First-principles data

Within DFT-r2SCAN, an extra W atom in amorphous Si2N2O (charge +1, mean over cells' lowest sites) (remark: this method missed its lab check; a learned potential made the glass; the guest binds to a flaw of the glass in some cells) is found to have a shortest W–X distance (X = any atom) of 1.93 angstrom. The ruthenium interstitial in hexagonal gallium mononitride (charge 0, atom: Ru with 3 N at 1.82 to 2.25 Å and 6 Ga at 2.25 to 2.73 Å, part of the defect) was studied in PBEsol ΔSCF on r2SCAN geometries (remark: such values missed their lab check, which had only other elements; the ground state's spin is unsure), where its Ru 3d binding energy minus that of ruthenium substituting for gallium in charge state +1 equals -2.76 eV. atomic N on the Si/Ti-terminated TiSi(210) surface (axes b < c < a, the most weakly bound atom of an adsorbed layer of 10.3 N atoms/nm² (10 per cell), with the others left on the surface, most stable site) was studied in rev-vdW-DF2 (remark: the layer reconstructs the surface, and other reconstructions may be lower; metastable, as a structure with one of the layer's atoms under the surface lies lower), where its vibrational wavenumber of N in the frozen host (lowest of its three modes) equals 405 1/cm, its middle of the three vibrational frequencies of N (host atoms fixed) equals 431 1/cm and its largest of the three nitrogen vibration frequencies in the rigid-lattice approximation equals 666 1/cm. the breaking of the Y-O bond in a cluster model of Y$_2$O$_3$, Y(OH)$_2$(H$_2$O)-OY(OH)$_2$(H$_2$O), on reaction with HCl in the aqueous phase (1 M pre-complexed etchant, +3 explicit H2O, new metal-ligand bond forms first) was studied in ωB97M-V/SMD//B3LYP-D4 (remark: this method missed its lab check; includes the metal's uptake of water; the metal may hold too few waters; forms with a further bridge, which can be much lower, were left out), where its electronic energy of TS2 (Y-O bond cleavage) relative to the separated reactants equals -179.7 kJ mol⁻¹. The tungsten–lanthanum complex ($\mathrm{W_{Hf}}$–$\mathrm{La_{Zr}}$) in hafnium zirconate in Pc (polar orthorhombic phase, Hf and Zr in alternate (001) planes, charge -2, spin 3/2, about C1 symmetry, nucleus: La with 8 O at 2.21 to 2.83 Å, part of the defect, 3.65 Å from the atom with the most spin) was studied in PBEsol on HSE06 geometries (remark: hardly checked against measurements for such a metal; the isotropic part lacks core polarization), where its isotropic HFCC for lanthanum-139 equals 0.55 MHz and its lanthanum-139 axial hyperfine parameter b (with A∥ = a + 2b) equals -0.31 MHz. Within ωB97M-V/SMD//B3LYP-D4, the aqueous cleavage of the In-O bond of In(OH)2(H2O)-OGa(OH)2(H2O) (a cluster model of an oxide of In, Ga, Zn or Sn, such as IGZO or ITO) by H2O2 (keeping its O-O bond) (3 extra explicit H2O, [etchant] = 1 M, incoming ligand coordinates to the metal first) (remark: this method missed its lab check; the metal has fewer neighbors than in many solids, so may react far more easily than its film; the metal may hold too few waters; ωB97M-V's barriers on metals are below measured ones; forms with a further bridge, which can be much lower, were left out) is found to have a gas-phase ΔE$_{el}$ part of the activation Gibbs energy at 25 °C of 48.5 kJ mol⁻¹, an implicit solvation term in ΔG‡ (25 °C) of -1.1 kJ mol⁻¹, a ZPE correction to the activation free energy at 25 °C of -6.4 kJ mol⁻¹, a thermal enthalpy correction to ΔG‡ (excluding ZPE) at 25 °C of 1.6 kJ mol⁻¹ and an entropy term (-TΔS) of the free energy barrier at 25 °C of -3.4 kJ mol⁻¹. Zn on La's site in hexagonal La2O3 in P-3m1 (charge -2, spin 1/2, about Cs symmetry, nucleus: La with 7 O at 2.38 to 2.82 Å, 3.73 Å from the atom with the most spin, mean of 3 alike) was studied in PBEsol on HSE06 geometries (remark: this charge is never the stable one; the isotropic part lacks core polarization), where its isotropic HFCC for lanthanum-139 equals 36.3 MHz and its lanthanum-139 axial hyperfine parameter b (with A∥ = a + 2b) equals 4.40 MHz. InGaZnO$_4$:Ge (R3m, 25% substitution on the Zn site, [Ge] = 3.1×10²¹ cm⁻³) (crystalline, separate Ga and Zn layers, periodic dopants (q = 0, site sym. m), undoped r2SCAN cell, w/o SOC) was studied in TASK on r2SCAN geometries (remark: not checked against measurements; the host is distorted throughout the cell; the conduction band edge is ill-defined), where its E(lowest split CBM level, doped) − E$_{CBM}$(undoped) equals -1.595 eV, its spectral weight of the lowest sublevel of the split CBM equals 33 %, its doping-induced shift of the second-lowest level of the split conduction band edge equals 0.780 eV and its unfolded spectral weight of the second-lowest component of the split conduction band minimum equals 59 %. an additional C atom in a-Ti$_{35}$Si$_{22}$N$_{43}$ (one simulation cell, top saddle of the lowest-energy percolating diffusion path, with Si at 1.77 Å, Ti at 1.94 Å and Ti at 1.98 Å, ZPE neglected) was studied in RPBE on rescaled r2SCAN geometries (remark: not checked against measurements; a most stable site has a host atom moved to another place, and a lower one may have been missed; for H in metallic glasses such barriers are mostly above the measured ones; a learned potential made the glass), where its energy barrier to diffusion E$_{diff}$ equals 2.77 eV. An Al atom (in C2H6Al; bonded to 2 C, and to 2 O of the surface) of the adsorbed product of the step O-H* + AlMe3 → O-AlMe2* + CH4 on hydroxylated ($\bar{1}$11) surface of monoclinic HfO$_2$ with 2.3 terminal and 2.3 bridging OH groups per nm² (adsorbate coverage of 0.76 per nm²) was studied in r2SCAN ΔSCF on r2SCAN+rVV10 geometries (remark: not checked against measurements; the product may have lower forms), where its Al 2p3/2 chemical shift referenced to Al bonded to 3 C in trimethylaluminum (TMA) vapor equals -1.26 eV, its initial-state contribution to the Al 2p3/2 core-level binding-energy shift relative to Al bonded to 3 C in gaseous AlMe3 equals 0.01 eV and its core-hole screening contribution to the Al 2p3/2 BE shift, referenced to Al bonded to 3 C in gaseous Al(CH3)3 equals -1.27 eV. the aqueous conversion of [Ge(C2H2O3)(OH)4]²⁻ (octahedral, singlet, ligand bound by 1 alcohol O and 1 carboxyl O) to [Ge(C2H2O3)(OH)4]²⁻ (trigonal bipyramidal, singlet, ligand bound by 1 alcohol O) (ligand, in any protonation state: glycolate) was studied in LC-ωPBE-D3(BJ)/SMD//B3LYP-D4 with no outer waters (remark: not checked against measurements), where its standard Gibbs energy change (ΔG°, 25 °C) equals 12.1 kJ mol⁻¹. Within CCSD(T)//ωB97X-D3(BJ), the gas-phase protolysis PtF6 + H2O2 → Pt(OOH)F5 + HF (remark: the same calculation in ωB97M-V missed its lab check on activation energies; strong spin-orbit coupling is left out; its basis overbinds saddles with such heavy atoms, so the barrier is probably too low) is found to have a 298 K activation enthalpy for the triplet channel measured from the separated-reactant asymptote of -99.4 kJ mol⁻¹.